Calculated properties

| formula | system | theory | remark | result |
|---|---|---|---|---|
| H2 adsorbed on fluorinated monoclinic HfO2(-111), with 18.3 F per nm² | coverage 0.76 per nm², intact | r2SCAN+rVV10 | the surface is metastable, as it has a lower form | shortest nonbonded distance from adsorbate H to surface Hf 3.15 Å; largest change in H-H bond length on adsorption 0.004 Å |
| HCl-induced Zr–O bond scission in Zr(OH)3-OSi(OH)3 (a cluster representing zirconium silicate) in water | 3 more waters included explicitly, 1 mol dm⁻³ etchant with its components already associated, metal first takes up the new ligand | r2SCAN-D4/SMD//B3LYP-D4 | this method missed its lab check; the vibrations don't confirm a saddle; the metal has fewer neighbors than in many solids, so may react far more easily than its film; the metal may hold too few waters; ωB97M-V's barriers on metals are below measured ones; forms with a further bridge, which can be much lower, were left out | Gibbs energy barrier at 25 °C (largest rise from the reactants or any minimum reached first) 62.5 kJ/mol; log10 of the Eyring rate per bond in s⁻¹ (25 °C, 1 mol/L of preassociated etchant) 1.8 |
| α-cristobalite SiO2(101) surface with 4.9 single silanol groups per nm² | C atom (in C2H7O2Si; bonded to 3 H and Si; one of 2 alike) of the adsorbed product of the step O-SiMe2(NMe2)* + H2O2 → O-SiMe2(OOH)* + HNMe2 (earlier: SiMe2(NMe2)2 binds at O-H and loses NMe2 as HNMe2), θ = 0.61 nm⁻² | r2SCAN ΔSCF on r2SCAN+rVV10 geometries | its lab check passed, but had no case like this; the product may have lower forms | core-level C 1s binding energy (from the vacuum level of the adsorbate-free surface, calibrated to one measured line) 289.99 eV |
| an O vacancy holding one H in amorphous Ga2O3 | charge +1, with H bonded to Ga at 1.54 Å, and 2.46 Å from the nearest O | r2SCAN | a learned potential made the glass; this method's wavenumbers just missed their lab check | highest harmonic wavenumber of H 2011 cm-1; Bader charge of H -0.38 e |
| unsupported (101) nanosheet comprising 5 cationic layers of orthorhombic Pca21-Hf0.5Zr0.5O2 | Ps along c, interleaved Hf and Zr atomic layers, nothing adsorbed | r2SCAN on r2SCAN+rVV10 geometries | not checked against measurements | energy of the crystal that it was cut from relative to the bulk monoclinic (P21/c) phase 54.6 meV per cation |
| the reactant complex of the gas-phase ligand exchange CuCl + Al(N(CH3)2)3 → Cu(N(CH3)2) + Al(N(CH3)2)2Cl | singlet | ωB97X-D3(BJ) | - | entropy at 298 K and 1 bar relative to the separated reactants -148.0 J/(mol K); Cu-Al distance (additional bond between the two reactants) 2.58 Å; Cu-Al Mayer bond order (additional bond between the two reactants) 0.13; total Hirshfeld charge on the first reactant's atoms -0.14 e |
| clean silicon (001) surface with a 2×1 reconstruction | reaction SiH3CH3(g) → SiH2CH3* + H* (dissociative adsorption) at the two atoms of one dimer (bare Ge and bare Ge), periodic surface cell, 2.36 nm² | rev-vdW-DF2//r2SCAN+rVV10 | not checked against measurements | adsorption energy before reaction (negative if bound) -0.46 eV; reaction energy (from the separated reactants to the product) -1.41 eV |
| cubic indium(III) oxide | substitutional potassium on the indium site, In site with S6 symmetry, charge state -2, free-carrier scattering neglected, defect concentration 1 × 10²⁰ cm⁻³ | HSE06 (partly with r2SCAN force constants) + T-matrix and Boltzmann transport | the same calculation in r2SCAN missed its lab check on dopants that give free carriers; the defect's scattering is probably a little low | reduction of the lattice thermal conductivity at 300 K 11 %; added thermal resistivity at 300 K 9.3 m K/kW |
| dissociation of adsorbed CH3C(CH2)N into adsorbed CH3C(CH)N and H on the Co/Si-terminated CoSi(100) surface | - | rev-vdW-DF2 | not checked against measurements | reaction energy (each species adsorbed separately) 0.10 eV |
| gas-phase dissociative electron attachment e⁻ + TaCl3(OiPr) → TaCl3⁻ + OiPr | - | B2GP-PLYP-D3(BJ)//ωB97X-D3(BJ) | not checked against measurements; a ground state's spin is unsure | thermochemical threshold energy at 0 K 3.56 eV |
| Si28B24N54C8H10 model of amorphous SiBCN with 8 at.% hydrogen | reaction B-C + H2 → B-H + H-C of one molecule with one B-C bond, scissile bond 1.72 Å, one site picked for a low-lying TS, B reaction center bound to 1 N and 2 C, departing C bound to 4 B at 87°, 109° and 119° from the scissile bond | r2SCAN+rVV10 | this method missed its lab check on reaction energies; the glass is a bond-switching model; this glass's gap and easiest reactions may be those of defects | free energy of reaction (each gas at 1 bar, 25 °C) -0.37 eV; free energy of reaction (each gas at 1 bar, 400 °C) 0.13 eV; free energy of reaction (each gas at 1 bar, 900 °C) 0.82 eV |
| CHCHNH2 on Si-terminated NiSi2(111) | - | rev-vdW-DF2 | - | net Bader charge on the adsorbate -0.59 e; work function change on adsorption (one adsorbate per 1.15 nm²) -0.66 eV; highest harmonic wavenumber of the adsorbate 3564 cm-1 |
| the reaction HCl* → Cl* + H* on W(110) | - | optB88-vdW//rev-vdW-DF2 | not checked against measurements | reaction energy (each species adsorbed separately) -2.32 eV |
| surface-bound SiI4 on silicon-terminated tetragonal WSi2(112) | - | rev-vdW-DF2 | a pose with a barely broken bond is lower; some starts fell apart, so it may be short-lived | zero-point energy change on adsorption 0.01 eV; net Bader charge on the adsorbate -0.06 e; work function change on adsorption (one adsorbate per 1.24 nm²) -0.13 eV; highest harmonic wavenumber of the adsorbate 385 cm-1 |
| asymmetric 71° grain boundary (0 0 1)/(-2 0 1) in δ-Ni2Si | - | RPBE | not checked against measurements | grain boundary energy 0.34 J/m² |
| O-site N dopant in a-InGaZnO4 | n-type limit (EF at the CBM), ½N2 and ½O2 reservoirs, O site with pre-defect bonds Zn–O 1.92, 1.95, 2.22 Å and In–O 2.09 Å | HSE06 | a learned potential made the glass; not checked against measurements, and a related check on crystals missed; a single hole may be bound too weakly; one site in one model | formation energy (charge 0) 4.71 eV |